perovskite (BaTiO$_{3}$)_8 containing 1 Ba-site Nd and 1 Ti-site Al, one quasi-random supercell, stress: none, space group: R3m, pseudocubic axes: a ≤ b ≤ c by PBEsol on r2SCAN+rVV10 geometries (remark: not checked against measurements) → mean Born effective charge of Ba along a 2.81 e, mean Born effective charge of Ba along b 2.81 e, mean Born effective charge of Ba along c 2.81 e, mean Born effective charge of Nd along a 4.17 e, mean Born effective charge of Nd along b 4.17 e, mean Born effective charge of Nd along c 4.17 e
perovskite (BaTiO$_{3}$)_8 containing 1 substitutional Cd at Ba positions, stress-free, space group Cm, pseudocubic axes a ≤ b ≤ c by PBEsol on r2SCAN+rVV10 geometries (remark: not checked against measurements; functionals give different space groups) → mean Born effective charge of Ba along a 2.76 e, mean Born effective charge of Ba along b 2.76 e, mean Born effective charge of Ba along c 2.89 e, mean Born effective charge of Cd along a 2.78 e, mean Born effective charge of Cd along b 2.78 e, mean Born effective charge of Cd along c 2.65 e
perovskite BaZrO3 with 1 In for Zr and 1 F for O in 8 formula units, lowest arrangement found, stress-free, space group Pm, pseudocubic axes a ≤ b ≤ c by PBEsol on r2SCAN+rVV10 geometries (remark: not checked against measurements; its symmetry isn't settled) → mean Born effective charge of Ba along a 2.69 e, mean Born effective charge of Ba along b 2.75 e, mean Born effective charge of Ba along c 2.78 e, mean Born effective charge of Zr along a 5.97 e, mean Born effective charge of Zr along b 5.98 e, mean Born effective charge of Zr along c 5.79 e
perovskite-phase BaZrO$_{3}$ with 1 aluminum and 1 tantalum co-substituted for zirconium in every 8 formula units, lowest arrangement found, stress-free, space group Pm-3m, pseudocubic axes a ≤ b ≤ c by PBEsol on r2SCAN+rVV10 geometries (remark: not checked against measurements) → mean Born effective charge of Ba along a 2.76 e, mean Born effective charge of Ba along b 2.76 e, mean Born effective charge of Ba along c 2.76 e, mean Born effective charge of Zr along a 6.07 e, mean Born effective charge of Zr along b 6.07 e, mean Born effective charge of Zr along c 6.07 e
perovskite BaZrO3 with 2 Y for Zr and 1 O vacancy in 8 formula units, lowest arrangement found, stress-free, space group Pmm2, pseudocubic axes a ≤ b ≤ c by PBEsol on r2SCAN+rVV10 geometries (remark: not checked against measurements) → mean Born effective charge of Ba along a 2.77 e, mean Born effective charge of Ba along b 2.63 e, mean Born effective charge of Ba along c 2.73 e, mean Born effective charge of Zr along a 6.02 e, mean Born effective charge of Zr along b 5.78 e, mean Born effective charge of Zr along c 5.77 e
perovskite BaTiO3 with 6 Y for Ba and 6 Al for Ti in 8 formula units, one quasi-random cell, stress-free, space group Cc, pseudocubic axes a ≤ b ≤ c by PBEsol on r2SCAN+rVV10 geometries (remark: not checked against measurements) → mean Born effective charge of Ba along a 2.77 e, mean Born effective charge of Ba along b 2.91 e, mean Born effective charge of Ba along c 2.91 e, mean Born effective charge of Y along a 4.06 e, mean Born effective charge of Y along b 4.04 e, mean Born effective charge of Y along c 4.04 e